orthorhombic Y2Ge3 (Immm), neutral yttrium interstitial (Y_i), 25-atom cell; DFT-PBEsol; largest atomic shift in the host crystal 2.726 Å
tetragonal NaTl2MnCl6 (I4/m), neutral thallium interstitial (Tl_i), 30-atom cell; DFT-r2SCAN; largest atomic shift in the host crystal 1.040 Å
trigonal ZrPd2P2 (P-3m1), neutral interstitial carbon atom (C_i), 30-atom cell; DFT-r2SCAN; largest atomic shift in the host crystal 0.283 Å
tetragonal VPd6Sb (P4/mmm), neutral interstitial carbon atom (C_i), 32-atom cell; DFT-r2SCAN; largest atomic shift in the host crystal 0.333 Å
monoclinic Sr2Bi2O2Te3 (C2/m), neutral interstitial helium atom (He_i), 27-atom cell; DFT-r2SCAN; largest atomic shift in the host crystal 0.173 Å
rhombohedral Rb2ScInCl6 (R-3), neutral chlorine interstitial (Cl_i), 30-atom cell; DFT-HSE06; largest atomic shift in the host crystal 1.220 Å
LaPt3Cu2 (P6/mmm), neutral Pt interstitial, 36-atom cell; DFT-r2SCAN; largest atomic shift in the host crystal 0.635 Å
trigonal La2Ir (P-3m1), neutral interstitial hydrogen atom (H_i), 27-atom cell; DFT-r2SCAN; largest atomic shift in the host crystal 0.138 Å